First-principles data

* Ti$_4$BN$_2$(1 3 0) surface [Cmcm, No. 63]: r2SCAN surface energy 2.10 J/m2
* Ti$_3$Sn(1 1 1) surface [Pm-3n, No. 223]: r2SCAN surface energy 1.84 J/m2
* UTi(0 1 3) surface [Pmma, No. 51]: PBEsol surface energy 2.32 J/m2
* Cr2GeC MAX phase [P63/mmc], (10-11) surface: r2SCAN surface energy 1.71 J/m2
* Cs$_{10}$Ge$_4$MoS$_{16}$(1 1 -3) surface [Cm, No. 8]: r2SCAN surface energy 0.14 J/m2
* chalcopyrite zinc tin diarsenide(1 1 6) surface [I-42d, No. 122]: r2SCAN+rVV10 surface energy 0.87 J/m2
* Sr$_2$Sb$_2$Te$_3$(01-18) surface [R-3m, No. 166]: r2SCAN+rVV10 surface energy 0.41 J/m2
* ScSbS$_3$(0 0 1) surface [P2$_1$/m, No. 11]: r2SCAN+rVV10 surface energy 0.14 J/m2
* Cs2AuBi [P21/m], (021) surface: r2SCAN surface energy 0.21 J/m2
* Fr$_2$Te(1 1 1) surface [Pnma, No. 62]: r2SCAN+rVV10 (remark: perhaps lowered by a distortion) surface energy 0.31 J/m2
* tetragonal germanium(IV) oxide(1 1 0) surface: r2SCAN surface energy 1.20 J/m2
* ZrNi4Ag [F-43m], (331) surface, no spin: r2SCAN surface energy 2.43 J/m2
* Rh$_2$CCl$_2$(10-12) surface [P-3m1, No. 164]: r2SCAN (remark: perhaps lowered by a distortion) surface energy 0.32 J/m2
* Pa$_3$C$_4$(3 1 0) surface [I-43d, No. 220]: r2SCAN surface energy 0.86 J/m2
* Ca$_2$Y$_2$MnFeZr$_2$O$_{12}$(0 1 0) surface [Cc, No. 9]: r2SCAN surface energy 1.13 J/m2
* CeCuSe$_2$(0 1 1) surface [P2$_1$/c, No. 14]: r2SCAN surface energy 0.45 J/m2
* Zn$_2$Ti$_3$O$_8$(1 1 1) surface [Cmce, No. 64]: r2SCAN surface energy 1.12 J/m2
* ScZn$_2$(11-20) surface [P6$_3$/mmc, No. 194]: r2SCAN surface energy 1.48 J/m2
* TiO2 [P42/n], (101) surface: r2SCAN surface energy 0.88 J/m2; vs measured: TiO2 (rutile, P42/mnm): mean surface energy 2.2 J/m² (surface enthalpy)
* Pb$_2$AlOsO$_6$(3 1 1) surface [Fm-3m, No. 225]: r2SCAN surface energy 1.03 J/m2
* Nb$_2$VSe$_9$(1 0 -1) surface [P2$_1$/m, No. 11]: r2SCAN+rVV10 surface energy 0.19 J/m2
* HfNbMn4 [P63mc], (20-23) surface: PBEsol surface energy 3.22 J/m2
* NbFe$_4$Si$_2$(1 1 0) surface [P4$_2$/mnm, No. 136]: r2SCAN surface energy 2.12 J/m2
* Mn$_2$RhPt(1 0 1) surface [I4/mmm, No. 139]: r2SCAN surface energy 2.27 J/m2
* AgSbTe(1 2 0) surface [P-1, No. 2]: r2SCAN+rVV10 surface energy 0.39 J/m2
* Mn$_6$GeSi(1 1 3) surface [P4/mmm, No. 123]: r2SCAN surface energy 1.77 J/m2
* Mn$_3$FeB$_2$(1 1 3) surface [Fmm2, No. 42]: r2SCAN surface energy 2.38 J/m2
* BaMgTe2 [Pnma], (103) surface: r2SCAN+rVV10 surface energy 0.51 J/m2
* Cr$_2$SeSI$_2$(0 0 1) surface [P2$_1$/m, No. 11]: r2SCAN+rVV10 surface energy 0.13 J/m2
* TcRu3 [Pmma], (001) surface: r2SCAN surface energy 2.99 J/m2
* BaCaCrF$_7$(1 1 1) surface [P2/c, No. 13]: r2SCAN surface energy 0.49 J/m2
* ZrTi3Mn6Co2 [P3m1], (01-13) surface: r2SCAN surface energy 2.09 J/m2